DFT results

We ran r²SCAN with the gap of HSE06, with independent particles on Bi7Mg5SiB15O40 [P1, triclinic] and found that its highest principal long-wave refractive index is 1.99 and its energy of the single oscillator that stands for its dispersion is 9.6 eV. When zinc-blende AlP (gap: G0W0) is calculated with r²SCAN with the gap of G0W0 from r²SCAN, with independent particles, the highest principal long-wave refractive index is 2.63 and the energy of the single oscillator that stands for its dispersion is 6.2 eV.